| formula | symmetry | case | theory | remark | result |
|---|---|---|---|---|---|
| CdCo2F6(10-11) surface | P-31m | film thickness 13.2 Å | HISS | - | calculated band gap 5.13 eV |
| MnCO3 | P2/c | (001) surface, 11.6 Å film | MS-B86bl | not the ground state | ionization potential 5.35 eV |
| InAlBP3 | P3m1 | (11-20) surface, 3.7 Å film | hybrid DFT (HSE06) | - | ionization potential 6.04 eV |
| Ga7AlP4As4 | R3m | - | PET-OMat-S (machine-learned potential) | - | elastic constant C44 38.09 GPa; Poisson's ratio (Hill average) 0.237; Vickers hardness (empirical estimate) 6.444 GPa |
| Ga3TeSeS | Cm | sheet, 1-layer | r²SCAN+D3(BJ) | doubtful | ionization potential 5.43 eV |
| PtTe2 | C2/m | Ga substituting for Pt, 1 in 12 | optB88-vdW | doubtful: it includes the strain energy of another functional's geometry | substitution energy 0.04 eV |
| ScZnGa5 | P4/mmm | neutral Ga-on-Zn antisite defect, pure-element reservoirs, 28-atom supercell | SevenNet-l3i5 (machine-learned potential) | - | formation energy 0.20 eV |
| La3Pt2In3 | P-62m | Gd substituting for La, 1 in 9 | DFT (r2SCAN) | doubtful: it includes the strain energy of another functional's geometry | substitution energy 0.11 eV |
| NaCuTiF6 | P312 | - | DFT-PBEsol | - | electron effective mass 4.91 m_e |
| Sc2CoGa | - | (110) film, about 9 Å thick | HSEsol | not the ground state | calculated band gap 0.00 eV |
| MgV4S8 | F-43m | (001) surface, 14.6 Å film | DFT-PBEsol | - | surface energy 0.35 J/m2 |
| Rb2NaIrCl6(11-20) surface | P-3m1 | film thickness 14.0 Å | HSEsol | - | calculated smallest direct gap 3.378 eV |
| Fe2CoAl | Pmmm | Al-site Si, site fraction 1/8 | PBEsol+DMFT | - | largest lasting moment of a d shell in the paramagnet 2.269 μB; largest instantaneous moment of a d shell 2.573 μB |
| In4Al3N7 | I-4m2 | - | PET-OMat-S (machine-learned potential) | - | formation energy -0.53 eV/atom |
| SrNiF4 | - | (010) film, about 7 Å thick, orientation given in the ordered crystal's axes, with bromine in place of the outermost fluorine | vdW-DF-cx | - | largest spin moment on one atom 1.604 μB |
| Ta3TiC3Si | Cm | - | HSE03 | - | density of states within about 0.2 eV of the Fermi level 0.292 states/eV per atom |